Computed values

## MgPt6Zn8 (R-3)
DFT-r2SCAN results
optical dielectric constant (real part, 633 nm): -9.5
dielectric loss factor ε″ at 633 nm wavelength: 11

## Au8In2Zn (Immm)
DFT-r2SCAN results
optical dielectric constant (real part, 633 nm): -17
dielectric loss factor ε″ at 633 nm wavelength: 11